B11 ZrAg [P4/nmm] by DFT-r2SCAN → states at the Fermi level per eV per atom of its element (Zr 4d) 0.71, states at the Fermi level per eV per atom of its element (Ag 4d) 0.032
CsMo2O13P3 [P2/c, monoclinic] by r²SCAN+U → elastic constant (C11) 22.5 GPa, elastic constant (C12) 9.0 GPa, elastic constant (C13) 19.9 GPa, elastic constant (C22) 85.1 GPa, elastic constant (C23) 31.4 GPa, elastic constant (C33) 93.4 GPa